With optB88-vdW, we obtain for tin selenide (I4/mmm) (at 2 GPa) (remark: without LO-TO splitting) a maximum zone-center phonon frequency (no LO-TO splitting) of 162 cm⁻¹. With DFT (LDA), we obtain for SnVS3Se (Pm) (remark: doubtful: it relaxed to a cell whose proportions differ from the given one's by over 8%) a net magnetization of 0.00 μ_B/atom. With DFT-PBEsol, we obtain for CuLa2Ba (P4mm) (remark: without LO-TO splitting) a maximum zone-center phonon frequency (no LO-TO splitting) of 116 cm⁻¹. With PET-OMAD-S (machine-learned potential), we obtain for SrMgCu2Si2 (P-3m1) (remark: without LO-TO splitting) a maximum zone-center phonon frequency (no LO-TO splitting) of 303 cm⁻¹.